Calculated properties

| Crystal | Symmetry | Functional | Remark | net magnetic moment μ [Bohr magnetons per atom] |
|---|---|---|---|---|
| cubic Mn₁₅Ni₁₆Bi | Fm3̄m | DFT (r2SCAN) | - | 2.3 |
| HfCo4Ge2 | P42/mnm | DFT (r2SCAN) | - | 0.9 |
| tetragonal TiTaSe | P4/nmm | r²SCAN+rVV10 | the magnetic order is undecided | 0.0 |
| Sc6Zr2N | P-3m1 | DFT (r2SCAN) | - | 0.6 |
| hexagonal Sc₂GaTe | P6₃/mmc | DFT-LDA | - | 0.0 |
| rhombohedral Lu₃Fe₇Co₂ | R3̄m | DFT (r2SCAN) | - | 1.5 |
| Pd5GeBi | P4/mmm | DFT (r2SCAN) | - | 0.0 |
| monoclinic Dy₂MgSnO₆ | P2₁/c | DFT (r2SCAN) | 4f moments left out | 0.0 |
| orthorhombic Ba₄CaMnSi₈B₄O₂₈ | Fmm2 | PBE0 | the magnetic order is undecided | 0.1 |
| rock-salt SrSe | - | r²SCAN+rVV10 | - | 0.0 |
| SrCo2V2O8 | I41/acd | r²SCAN+U | - | 0.0 |
| tetragonal Zr₂SiAsTe₂ | P4̄m2 | optB86b-vdW | - | 0.0 |
| chalcopyrite ZnSiP2 | I-42d | HSE06+D3 | - | 0.0 |
| TlCuHfSe3 | Cmcm | r²SCANh | - | 0.0 |
| Bi2Te3-type In₂Te₃ | - | r²SCAN+rVV10 | - | 0.0 |
| monoclinic Hg₅Tl₇ | C2/m | r²SCAN+rVV10 | - | 0.0 |